formula & system & theory & Mo 3d5/2 binding energy (referenced to the Fermi level, calibrated to one measured line) [eV] & XPS chemical shift of Mo 3d5/2 from the substrate component [eV] \\
\hline
O(2×1)/Mo(110) with threefold-hollow adsorption at θ_O = 0.5 & surface Mo atom (bonded to O and 10 Mo, and to O of the adsorbate; 1.0 Å below the adsorbate-free surface's top heavy atom) beside intact adsorbed CO2, coverage 0.89 per nm² & PBEsol ΔSCF on r²SCAN+rVV10 geometries & 228.25 & 0.36 \\